Computed values

## clean W(110) surface, reaction [C5H7O2]* + HfCp(OMe)3 → OMe* + [C5H7O2]Hf(C5H5)(OMe)2* (HfCp(OMe)3 = (cyclopentadienyl)trimethoxohafnium) at a full inhibitor layer of acetylacetone (enol) (bound by Hacac → C5H7O2* + ½ H2; 2.7 per nm²), 1.48 nm² cell
optB88-vdW//r2SCAN+rVV10 results
remark: not checked against measurements
transition-state energy (relative to the separated reactants): 1.63 eV
activation barrier (from the adsorbed state): 2.42 eV
reaction energy (from the separated reactants to the adsorbed products): 0.60 eV